Computed values

PW91 run on Ti4MoCN4 [R3m] finished: volume per atom = 10 Å3/atom